First-principles data

trigonal AlInSb2 (space group P3m1), +4.5% equibiaxial strain in (11-20), other strain components zero | HSE06 (remark: doubtful: the gap is so narrow that the bands may be crossed or inverted) | computed energy band gap 0.1 eV
Hg3ZnSeTe3 (space group Pmm2) | SOGGA | frequency of the lowest Γ-point optical mode (negative values denote imaginary frequencies) 20.11 cm⁻¹